Cd1 Mg1 S1 Se1 [P3m1, #156]
functional: HSE06
theoretical largest spacing between adjacent energy levels near the Fermi level: 2.779 eV
theoretical E_gap (HOMO-LUMO): 2.779 eV

O4 Sr2 Zr1 [Pbam, #55]
functional: HISS
theoretical largest spacing between adjacent energy levels near the Fermi level: 5.961 eV
theoretical E_gap (HOMO-LUMO): 5.961 eV

IrRhZnSi [F-43m], (110) surface, 6.3 Å film
functional: BEEF-vdW
remark: doubtful: it includes the strain energy of another functional's geometry
surface energy γ: 1.24 J/m²

Al4 Ni1(110) surface [I4/mmm, #139], slab thickness = 7.8 Å
functional: SOGGA
remark: doubtful
electronic DOS in a window of about ±0.2 eV centered on the Fermi energy: 0.567 states/eV per atom